Computed values

## MgLaPd4In2 (No. 166), Li atom occupying a Mg lattice site (LiMg), 1/4 substitution
PBEsol results
substitution energy: 0.3 eV

## HfCu2 (I4/mmm), Nb substituting for Hf, 1 in 9
SG4 results
substitution energy: 0.9 eV

## BiSb2GaTe6 (P1), Se substituting for Te (site 2 of 6), 1 in 18
rVV10 results
remark: doubtful: the cells may differ in a second way, such as a distortion that only some of them made, so their differences needn't come from the stated change
substitution energy: -0.6 eV

## CuCdGaS3 (No. 8), O atom occupying a S lattice site (OS) (next to 2 Cd, 1 Cu and 1 Ga), 1/18 substitution
HSE06 results
substitution energy: -0.7 eV

## InGaAl2N4 (I-42m), Si substituting for Al, 1 in 8
r2SCAN results
substitution energy: 2.2 eV

## hexagonal Mn3Ge, Pt atom occupying a Ge lattice site (PtGe), 1/6 substitution
PBEsol results
substitution energy: -0.1 eV

## TaRu3Al2 (No. 123), Zr atom occupying a Ta lattice site (ZrTa), 1/4 substitution
r2SCAN results
substitution energy: 0.2 eV

## Ir3In7 (No. 229), Cu atom occupying an Ir lattice site (CuIr), 1/12 substitution
r2SCAN results
remark: doubtful: the k-mesh, or the interpolation on it, may be too coarse
substitution energy: 0.0 eV